Mo3Co2Si3 in P6_3/mcm, No. 193 was studied in DFT-r2SCAN, where its largest atomic moment equals 1.11 μB, its magnetisation equals 0.21 T, its size of the spin polarisation at Fermi level equals 38 % and its lead of parallel spins over the best other order equals 11 meV per magnetic atom. AcFe3 in P21/m was studied in DFT-r2SCAN, where its largest atomic moment equals 2.99 μB, its magnetisation equals 0.00 T, its size of the spin polarisation at Fermi level equals 0.00 % and its lead of parallel spins over the best other order equals -17.3 meV per magnetic atom. CsNaUS3 in Cmcm, No. 63 was studied in r2SCAN+rVV10, where its largest atomic moment equals 1.93 μB, its magnetisation equals 0.00 T and its lead of parallel spins over the best other order equals -5 meV per magnetic atom. Within DFT-r2SCAN, Ti3N4 in Pm-3m is found to have a largest atomic moment of 0.29 μB, a magnetisation of 0.12 T, a size of the spin polarisation at Fermi level of 58 % and a lead of parallel spins over the best other order of 15 meV per magnetic atom. Gd3IrTe2 in P2_1/m, No. 11 was studied in r2SCAN+rVV10, where its largest atomic moment equals 7.18 μB, its magnetisation equals 0.52 T, its size of the spin polarisation at Fermi level equals 9 % and its lead of parallel spins over the best other order equals -10 meV per magnetic atom. Mn6Ge in C2/m, No. 12 was studied in DFT-r2SCAN (remark: the magnetic order is undecided), where its largest atomic moment equals 3.65 μB, its magnetisation equals 0.81 T and its size of the spin polarisation at Fermi level equals 45 %. Ag8Cd3InCmSn3Te12S4 in Pm, No. 6 was studied in r2SCAN+rVV10 (remark: the magnetic order is undecided), where its largest atomic moment equals 6.66 μB, its magnetisation equals 0.08 T and its lead of parallel spins over the best other order equals -1 meV per magnetic atom. Within DFT-r2SCAN, MoSn15Ge32Si16 in P-4, No. 81 is found to have a largest atomic moment of 1.46 μB, a magnetisation of 0.00 T and a lead of parallel spins over the best other order of -4 meV per magnetic atom.